First-principles data

melt-quenched amorphous InGaZnO4 (quench rate 270 K/ps), In atom (bonded to 5 O; 3.93 Å from the defect) at an O vacancy (charge +2; the missing O was bonded to 1 In, 1 Ga and 1 Zn; nearest metals Ga at 1.7 Å, Zn at 2.4 Å, In at 2.9 Å, Zn at 3.1 Å and In at 3.6 Å) by HSE06 on r2SCAN geometries (remark: such values missed their lab check, which had only other elements; a learned potential made the glass; the structure isn't a minimum in HSE06) → nuclear quadrupole interaction constant C_Q(¹¹⁵In) -222 MHz
amorphous mixed oxide of indium, gallium and zinc in the atomic proportions 5:1:6, In atom (bonded to 5 O at 2.10 to 2.24 Å), defect-free, quenched sample 1 by HSE06 on r2SCAN geometries (remark: such values missed their lab check, which had only other elements; a learned potential made the glass) → nuclear quadrupole interaction constant C_Q(¹¹⁵In) 338 MHz
amorphous mixed oxide of indium, gallium and zinc in the atomic proportions 4:1:1, In atom (bonded to 5 O; to 6 O without the defect; 2.89 Å from the defect) at interstitial H (charge -1; as H on metal; nearest metals In at 1.8 Å, In at 2.5 Å, In at 2.9 Å, Zn at 3.3 Å and Zn at 3.5 Å) by HSE06 on r2SCAN geometries (remark: such values missed their lab check, which had only other elements; a learned potential made the glass; usually not the lowest form at this charge; includes a lasting rearrangement of the glass) → nuclear quadrupole interaction constant C_Q(¹¹⁵In) 383 MHz
amorphous In-Ga-Zn oxide (In:Ga:Zn = 5:1:3), In atom (bonded to 5 O; to 6 O without the defect; 2.56 Å from the defect) at an O vacancy holding two H (charge +2; as one H on metal and a hydroxyl; the missing O was bonded to 3 In and 1 Zn; nearest metals In at 2.1 Å, In at 2.1 Å, In at 2.6 Å, Zn at 2.7 Å and In at 3.6 Å) by HSE06 on r2SCAN geometries (remark: such values missed their lab check, which had only other elements; a learned potential made the glass; includes a lasting rearrangement of the glass; the sign means little, as η is near 1) → nuclear quadrupole interaction constant C_Q(¹¹⁵In) -167 MHz